First-principles data

r2SCAN meta-GGA gives monoclinic Cd2RbCsP2 (C2/m, #12) a conduction-band effective mass of 0.08 m_0. DFT (PBEsol) gives tetragonal AuCuRb2Cl2Br4 (I4/mmm, #139) a conduction-band effective mass of 0.23 m_0. r2SCAN+rVV10 gives a sheet of BiTe2 (C2/m) (2 layers) a conduction-band effective mass of 0.41 m_0. MS1 predicts that trigonal CrSnInF6 (P3, #143) has a conduction-band effective mass of 1.19 m_0. r2SCAN meta-GGA predicts that orthorhombic ZnCa2O3 (Immm, #71) has a conduction-band effective mass of 0.38 m_0. r2SCAN+D3(BJ) predicts that monoclinic zirconium tungstate (C2/m, #12) has a conduction-band effective mass of 0.82 m_0. rev-vdW-DF2 gives AlInGa6Te6Se2 (Cm) (remark: doubtful: the gap is so narrow that the bands may be inverted) a conduction-band effective mass of 0.31 m_0. GAM gives monoclinic SnZnCs2Te3Se (Cm, #8) a conduction-band effective mass of 0.57 m_0. GLLB-SC gives Mg6STe3Se2 (C2/m) (remark: doubtful) a conduction-band effective mass of 0.31 m_0. PBEsol+D3 predicts that orthorhombic AlGaS3 (Cmc21, #36) (remark: doubtful) has a conduction-band effective mass of 0.44 m_0. BEEF-vdW predicts that TlAsSe3 (P21) has a conduction-band effective mass of 0.25 m_0. HISS gives Ag2Al6AsP3Te4 (Fmm2) a conduction-band effective mass of 0.39 m_0. DFT (PBEsol) gives tetragonal AlCs2HF4 (P4/mmm, #123) a conduction-band effective mass of 0.89 m_0. DFT (PBEsol) predicts that rhombohedral CaSr3N2H2 (R-3m, #166) has a conduction-band effective mass of 0.57 m_0. r2SCAN meta-GGA gives monoclinic Ba2Ge6Te7Se (Cm, #8) a conduction-band effective mass of 0.25 m_0. HSE06 hybrid DFT predicts that tetragonal In2BP3 (I-4m2, #119) (remark: doubtful) has a conduction-band effective mass of 0.27 m_0. HSE03 gives a nanosheet of monoclinic ZrHfS2Se2 (C2/m, #12) (3 monolayers) (remark: doubtful: the result may have an error that comes from the set-up or the analysis) a conduction-band effective mass of 0.43 m_0. r2SCAN meta-GGA gives triclinic ZnCu2SiTe4 (P1, #1) a conduction-band effective mass of 0.15 m_0. DFT-LDA predicts that rhombohedral RbBrF2 (R-3m, #166) has a conduction-band effective mass of 0.95 m_0. PBEsol+D3(BJ) predicts that cubic Ba4As2Se (Fd-3m, #227) has a conduction-band effective mass of 0.43 m_0. DFT (PBEsol) predicts that LiAgHgSiSe4 (Pc) has a conduction-band effective mass of 0.14 m_0. r2SCAN+D4 gives Ca8BiSbTe4Br2 (C222) a conduction-band effective mass of 0.35 m_0. r2SCAN meta-GGA predicts that monoclinic TiZrLi4O6 (C2, #5) has a conduction-band effective mass of 1.10 m_0. r2SCAN+D3(BJ) predicts that cubic beryllium carbide (Fm-3m, #225) has a conduction-band effective mass of 0.29 m_0. HISS predicts that RbLiBr2 (P4/nmm) has a conduction-band effective mass of 0.38 m_0. r2SCAN meta-GGA predicts that double perovskite PtLa2MgO6 (remark: doubtful) has a conduction-band effective mass of 1.74 m_0. DFT-LDA gives rhombohedral Al4AgCu3O8 (R-3m, #166) a conduction-band effective mass of 0.63 m_0. HSE06 hybrid DFT gives monoclinic NaSO2Br (P21/m, #11) a conduction-band effective mass of 0.66 m_0. HSE06 hybrid DFT gives orthorhombic SnCs2Br2Cl2I2 (Fmmm, #69) a conduction-band effective mass of 0.45 m_0. DFT (PBEsol) predicts that HfZr2TiSi4O16 (P-4m2) (remark: doubtful) has a conduction-band effective mass of 2.93 m_0. DFT (PBEsol) predicts that orthorhombic Mg2CdO3 (Cmc21, #36) has a conduction-band effective mass of 0.29 m_0. DFT (PBEsol) predicts that monoclinic Ir4Ta2ScYSbP3 (Pm, #6) has a conduction-band effective mass of 0.27 m_0.